First-principles data

formula, symmetry, method, states at the Fermi level per eV per atom of its element (Hf 5d), states at the Fermi level per eV per atom of its element (Ta 5d), states at the Fermi level per eV per atom of its element (Al 3p), states at the Fermi level per eV per atom of its element (C 2p)
Hf2Ta4Al3C3, "C2/c, No. 15", r2SCAN meta-GGA, 0.39, 0.51, 0.12, 0.066